DFT results

Calculations on the reaction Ge2H6(g) + H* → GeH3* + GeH4(g) (exchange with a surface group; the two bonds swap partners) at a surface Si atom on H-covered Si(001)-2×1, strained by −3.0% in its plane (2.22 nm² cell) with transition-state theory on HSE06-D3(BJ)//r2SCAN+rVV10 (remark: not checked against measurements; a lower path may exist) yield a log10 of the reaction rate per free site in s⁻¹ from the gas at 1 Torr and 400 °C of -14.2, a log10 of the reaction rate per free site in s⁻¹ from the gas at 1 Torr and 600 °C of -10.2, a log10 of the reaction rate per free site in s⁻¹ from the gas at 1 Torr and 800 °C of -7.7, a log10 of the reaction rate per free site in s⁻¹ from the gas at 1 Torr and 1000 °C of -5.9, a log10 k_ads→TS (k in s⁻¹) at 400 °C of -6.5 and a log10 k_ads→TS (k in s⁻¹) at 600 °C of -1.9.

With transition-state theory on HSE06-D3(BJ)//r2SCAN+rVV10, we obtain for the etch step (*O)3SiH + HCl(g) → (*O)3SiCl + H2(g) (HCl replacing H) on α-cristobalite SiO2(101) with 4.9 Si-H per nm² (1.63 nm² cell) (remark: r2SCAN+rVV10 missed its lab check on barriers) a log10 of the reaction rate per free site in s⁻¹ from the gas phase at 1 Torr and 25 °C of -23.0, a log10 of the reaction rate per free site in s⁻¹ from the gas phase at 1 Torr and 250 °C of -12.0, a log10 of the reaction rate per free site in s⁻¹ from the gas phase at 1 Torr and 600 °C of -6.0, a log10 of the elementary-step rate constant in s⁻¹ from the adsorbed state at T = 25 °C of -17.6 and a log10 of the elementary-step rate constant in s⁻¹ from the adsorbed state at T = 250 °C of -5.0.

With transition-state theory on HSE06-D3(BJ)//r2SCAN+rVV10, we obtain for the etch step HBr(g) → Br (on 1 Ti) + H (on 1 O) (HBr splitting its H-Br bond, starting over Ti and O) on hydroxylated anatase TiO2(001) with 4.7 terminal OH/nm² (lateral cell area of 1.28 nm²) (remark: not checked against measurements) a log10 of the reaction rate per free site (s⁻¹) from the gas at 1 Torr and 250 °C of 4.6, a log10 of the reaction rate per free site (s⁻¹) from the gas at 1 Torr and 600 °C of 4.0, a log10 k_ads→TS (s⁻¹) at 25 °C, adsorbed state as reactant of 10.1, a log10 k_ads→TS (s⁻¹) at 250 °C, adsorbed state as reactant of 10.9 and a log10 k_ads→TS (s⁻¹) at 600 °C, adsorbed state as reactant of 11.4.

With transition-state theory on RPBE//r2SCAN+rVV10, we obtain for the etch step (*Ge)2(*GeCl)GeCl + H2O(g) → (*Ge)2(*GeCl)Ge(OH) + HCl(g) (H2O replacing Cl) on Ge(100)-(2×1):Cl with one Cl per dimer atom (periodic slab with a lateral area of 1.28 nm²) (remark: r2SCAN+rVV10 missed its lab check on barriers; the products lie above the transition state) a log10 of the reaction rate per free site in s⁻¹ from the gas phase at 1 Torr and 25 °C of -16.5, a log10 of the reaction rate per free site in s⁻¹ from the gas phase at 1 Torr and 250 °C of -8.6 and a log10 of the reaction rate per free site in s⁻¹ from the gas phase at 1 Torr and 600 °C of -4.4.

With transition-state theory on rev-vdW-DF2//r2SCAN+rVV10, we obtain for the reaction Ge2H6(g) → Ge2H5* + H* (dissociative adsorption; Ge2H5 goes to the Ge atom and H to the Si atom) at the two atoms of one dimer (bare Si and bare Ge) on H/Si(001)-(2×1), H-covered everywhere but the reaction site (2.36 nm² slab cell) (remark: r2SCAN+rVV10 missed its lab check on barriers) a log10 of the reaction rate per free site in s⁻¹ from the gas at 1 Torr and 400 °C of 2.4, a log10 of the reaction rate per free site in s⁻¹ from the gas at 1 Torr and 600 °C of 2.2, a log10 of the reaction rate per free site in s⁻¹ from the gas at 1 Torr and 800 °C of 2.2, a log10 of the reaction rate per free site in s⁻¹ from the gas at 1 Torr and 1000 °C of 2.1, a log10 k_ads→TS (k in s⁻¹) at 400 °C of 10.2 and a log10 k_ads→TS (k in s⁻¹) at 600 °C of 10.7.

With transition-state theory on r2SCAN+rVV10, we obtain for the etch step *Mg + *OH + HBr(g) → *Mg-Br + H2O(g) (HBr turning OH into H2O; once the site has reacted with 1 HBr) on bare MgO(100) (1.41 nm² cell) (remark: not checked against measurements; a barrierless path may exist; the products lie above the transition state) a log10 of the reaction rate per free site in s⁻¹ from the gas phase at 1 Torr and 250 °C of 0.0, a log10 of the reaction rate per free site in s⁻¹ from the gas phase at 1 Torr and 600 °C of 1.3, a log10 of the elementary-step rate constant in s⁻¹ from the adsorbed state at T = 25 °C of -3.5, a log10 of the elementary-step rate constant in s⁻¹ from the adsorbed state at T = 250 °C of 3.6 and a log10 of the elementary-step rate constant in s⁻¹ from the adsorbed state at T = 600 °C of 7.4.

Calculations on the reaction AsH3(g) → AsH2* + H* (dissociative adsorption) at the two atoms of one dimer (bare Si and bare Si) on clean silicon (001) 2×1 surface with one arsenic atom in the nearest like top-layer site not bonded to the site (2.36 nm² slab cell) with transition-state theory on HSE06-D3(BJ)//r2SCAN+rVV10 (remark: r2SCAN+rVV10 missed its lab check on barriers; a lower path may exist) yield a log10 of the reaction rate per free site in s⁻¹ from the gas at 1 Torr and 1000 °C of 4.4.

With transition-state theory on RPBE//r2SCAN+rVV10, we obtain for the reaction H(g) + Cl* → HCl(g) (abstraction by a radical) at a surface C atom at a step's edge on stepped 4H-SiC(0001) surface with bilayer steps, H-terminated except at the reaction site (co-adsorbed H on an adjacent C, slab supercell with 2.62 nm² surface area per side) (remark: r2SCAN+rVV10 missed its lab check on barriers) a log10 of the reaction rate per free site in s⁻¹ from the gas at 1 Torr and 1100 °C of 5.4.

With transition-state theory on r2SCAN+rVV10, we obtain for the etch step SF6(g) → F (on 3 Mo) + SF5 (near the surface, with no covalent bond to it), where the SF5 is held as an anion (SF6 breaking its S-F bond) on monolayer MoS2, with one top S in 16 missing (periodic slab with a lateral area of 1.40 nm²) (remark: not checked against measurements) a log10 of the reaction rate per free site in s⁻¹ from the gas phase at 1 Torr and 25 °C of -6.9, a log10 of the reaction rate per free site in s⁻¹ from the gas phase at 1 Torr and 250 °C of -2.5, a log10 of the reaction rate per free site in s⁻¹ from the gas phase at 1 Torr and 600 °C of 0.2, a log10 of the elementary-step rate constant in s⁻¹ from the adsorbed state at T = 25 °C of -1.2, a log10 of the elementary-step rate constant in s⁻¹ from the adsorbed state at T = 250 °C of 5.0 and a log10 of the elementary-step rate constant in s⁻¹ from the adsorbed state at T = 600 °C of 8.4.

With transition-state theory on RPBE//r2SCAN+rVV10, we obtain for the etch step HBr(g) → Br (on 1 Al) + H (on 1 O) (HBr splitting its H-Br bond, starting over Al and O) on a-Al2O3 with a surface fluorine concentration of 7.2 at./nm² (periodic slab with a lateral area of 1.11 nm²) (remark: not checked against measurements; a lower path may exist; a surface atom is also pulled from its site; one patch of a glass that a learned potential made; the surface is metastable, as it has a lower form) a log10 of the reaction rate per free site in s⁻¹ from the gas phase at 1 Torr and 600 °C of 1.6, a log10 of the elementary-step rate constant in s⁻¹ from the adsorbed state at T = 25 °C of 5.9 and a log10 of the elementary-step rate constant in s⁻¹ from the adsorbed state at T = 250 °C of 9.0.

Calculations on the etch step (*N)2(*NH)Si(NH2) + HF(g) → (*N)(*NH)SiF(NH2) + *NH (HF breaking the Si-N back bond (to *N)) on β-Si3N4(0001) with a NH2 coverage of 6.0 nm⁻² and a NH coverage of 6.0 nm⁻² (lateral cell area of 1.50 nm²) with transition-state theory on ωB97M-V//r2SCAN+rVV10 (remark: r2SCAN+rVV10 missed its lab check on barriers; a higher saddle may lie on the way) yield a log10 of the reaction rate per free site (s⁻¹) from the gas at 1 Torr and 250 °C of -9.3, a log10 of the reaction rate per free site (s⁻¹) from the gas at 1 Torr and 600 °C of -4.6, a log10 k_ads→TS (s⁻¹) at 25 °C, adsorbed state as reactant of -18.7, a log10 k_ads→TS (s⁻¹) at 250 °C, adsorbed state as reactant of -5.4 and a log10 k_ads→TS (s⁻¹) at 600 °C, adsorbed state as reactant of 1.8.